## (101) ThCr2Si2-type Rh2BaAs2 surface, 7.7-Å-thick slab
PET-OMAD-S (machine-learned potential) results
E_surf: 0.90 J m⁻²

## cubic AlB3P4 (No. 215), Vac_B (q = 0) center, 32-atom simulation cell, with respect to the elemental phases
PBEsol results
formation energy: 1.98 eV

## orthorhombic Mg3CaH8 (No. 71), Vac_Mg (q = 0) center (site 2 of 2), 24-atom supercell
HSE06@PBE results
calculated largest Eg near the Fermi energy: 3.103 eV
calculated energy gap between occupied and unoccupied states: 3.103 eV

## triclinic In3ScLa4O12 (No. 2)
PBEsol results
conduction-band effective mass: 0.53 m0

## (001) orthorhombic cadmium dichloride surface (No. 58), 5.8-Å-thick slab
PBEsol results
ionization potential (IP): 7.29 eV

## (001) cubic potassium tetrathioantimonate surface (No. 217), 19.2-Å-thick slab
PBEsol results
avg. NN distance rNN: 2.648 Å
film thickness (nucleus to nucleus): 17.88 Å
shortest interatomic distance: 2.342 Å

## zinc telluride
PBE results
E_form: -0.46 eV/atom
measured: formation enthalpy -119.3 kJ/mol (298 K)

## rhombohedral GeSb2Se2Te2 (No. 160), 2D sheet, 2 ML
rev-vdW-DF2 results
remark: doubtful
ionization potential (IP): 5.77 eV

## rhombohedral Al3GaP3As (No. 160), Vac_P (q = 0) center (next to 4 Al), 32-atom simulation cell, with respect to the elemental phases
optB88-vdW results
remark: doubtful: it includes the strain energy of another functional's geometry
formation energy: 3.74 eV

## trigonal TaZrHfSe6 (No. 149)
PBE+D3(BJ) results
V/N: 22.9 A^3/atom

## NbVN2 (P-6m2), (11-20) surface, 8.6 Å film
PBEsol results
E_surf: 2.79 J m⁻²

## ZrTiNiSi3 (Amm2), (010) surface, 7.4 Å film
PET-OMat-S (machine-learned potential) results
E_surf: 1.54 J m⁻²